Simulation summary

ZrB12(110)/cubic HfO2(110) | r2SCAN+rVV10 with HSE06 band edges (remark: this method failed a lab check: a barrier's change between two metals on one substrate) | n-SBH 1.54 eV | p-SBH 3.89 eV
Ni2In3(10-10)/AlAs(110) | r2SCAN+rVV10 with HSE06 band edges (remark: this method failed a lab check: a barrier's change between two metals on one substrate) | n-SBH 0.89 eV | p-SBH 1.09 eV
NiSi2(110)/Y2SiO5(20-1) | r2SCAN+rVV10 with HSE06 band edges (remark: this method failed a lab check: a barrier's change between two metals on one substrate) | n-SBH 2.29 eV | p-SBH 4.27 eV
As_Ge or As_Si substitutional defect at the CoSi2(001)/Si0.5Ge0.5(001) interface, 2D concentration of 1.62×10¹⁴ atoms per cm² | DFT-r2SCAN (remark: a nearly equal site gives another shift; an idealized interface; this method failed its lab check) | electron barrier height 0.18 eV | hole barrier height 0.42 eV
Li on AlP(001) | r2SCAN with HSE06 band edges (remark: this method failed a lab check: a barrier's change between two contacts on one III–V crystal; this method failed a lab check: a barrier's change between two nitrides or other such compounds on Si or Ge) | n-SBH 0.00 eV | p-SBH 2.25 eV
Ti2Pd/β-Ga2O3(100) Schottky junction | r2SCAN with HSE06 band edges (remark: this method failed its lab check) | n-SBH 0.00 eV | p-SBH 4.19 eV
Pb(001) on GeO2(101) (rutile structure) | r2SCAN+rVV10 with HSE06 band edges | n-SBH 0.63 eV
monolayer phosphorene on Ag(111) | r2SCAN+rVV10 with HSE06 band edges (remark: this method failed a lab check: a barrier's change between two contacts, against spectra) | n-SBH 0.445 eV | p-SBH 1.072 eV
P21/c Pd7Se2(100) on P63/mmc WS2(0001) | r2SCAN+rVV10 with HSE06 band edges (remark: this method failed a lab check: a barrier's change between two metals on one substrate) | n-SBH 0.85 eV | p-SBH 0.66 eV
VNi2 on BeTe(001) | r2SCAN with HSE06 band edges (remark: this method failed its lab check) | n-SBH 2.29 eV | p-SBH 0.12 eV
VPt3/ZnO(000-1) Schottky junction | r2SCAN with HSE06 band edges (remark: this method failed its lab check) | n-SBH 0.10 eV | p-SBH 2.40 eV
Pd(111)–BaSO4(100) interface | r2SCAN+rVV10 with HSE06 band edges | n-SBH 4.10 eV
monolayer SnSe2/As(0001) | r2SCAN+rVV10 with HSE06 band edges (remark: this method failed a lab check: a barrier's change between two contacts, against spectra) | n-SBH 0.06 eV | p-SBH 1.375 eV
tetragonal YSi2(001)/YPtSb(110) | r2SCAN+rVV10 with HSE06 band edges (remark: this method failed a lab check: a barrier's change between two metals on one substrate) | n-SBH 0.64 eV | p-SBH 0.00 eV
Zr2InN(0001)/MgB7(001) | r2SCAN+rVV10 with HSE06 band edges (remark: this method failed a lab check: a barrier's change between two metals on one substrate) | n-SBH 0.62 eV | p-SBH 1.53 eV
Ni/Ga2AsP(001) Schottky junction | r2SCAN with HSE06 band edges (remark: this method failed a lab check: a barrier's change between two contacts on one III–V crystal; this method failed a lab check: a barrier's change between two nitrides or other such compounds on Si or Ge) | n-SBH 1.09 eV | p-SBH 0.72 eV
Er(0001)/AgInSe2(101) | r2SCAN+rVV10 with HSE06 band edges (remark: this method failed a lab check: a barrier's change between two metals on one substrate; 4f levels left out) | n-SBH -0.27 eV | p-SBH 1.15 eV
film of Al0.8Y0.2O1.5 on Ge | r2SCAN with hybrid band edges (remark: a learned potential made the glass; this method failed its lab check) | conduction band discontinuity ΔEc (positive if higher in Al0.8Y0.2O1.5) 3.203 eV | valence band discontinuity ΔEv (positive if higher in Ge) 3.071 eV
Pt(001)–TeO2(100) interface | r2SCAN+rVV10 with HSE06 band edges | n-SBH 2.21 eV
NbC on InAs(110) | r2SCAN with HSE06 band edges (remark: this method failed a lab check: a barrier's change between two contacts on one III–V crystal; this method failed a lab check: a barrier's change between two nitrides or other such compounds on Si or Ge) | n-SBH -0.45 eV | p-SBH 0.70 eV
TaB on 3C-SiC(001) | r2SCAN with HSE06 band edges (remark: this method failed its lab check) | n-SBH 0.46 eV | p-SBH 1.76 eV
amorphous Be2Ta2O7 on 4H-SiC | r2SCAN with hybrid band edges (remark: a learned potential made the glass; this method failed a lab check: barrier for electrons) | conduction band discontinuity ΔEc (positive if higher in Be2Ta2O7) 0.335 eV
MoIr/Ge(001) Schottky junction | r2SCAN with HSE06 band edges (remark: this method failed its lab check) | n-SBH 0.49 eV | p-SBH 0.16 eV
LaPd5/Ge(110) Schottky junction | r2SCAN with HSE06 band edges (remark: this method failed its lab check) | n-SBH 0.69 eV | p-SBH -0.04 eV